{"compound": "V_O–Cl complex near the interface of SiO₂ with Si₃N₄", "system": "0.2 Å from interface 1 on the amorphous Si₃N₄ side", "method": "TASK", "remark": "one site in one model; a metastable level in HSE06; the same calculation in HSE06 missed its lab check", "E(+1/0) − E_V, with E_V of amorphous Si₃N₄ [eV]": 2.01}